* AuPdFe [I4mm, #107]: r2SCAN real permittivity ε′ at 633 nm -7.2, imaginary part of the dielectric function at 633 nm 16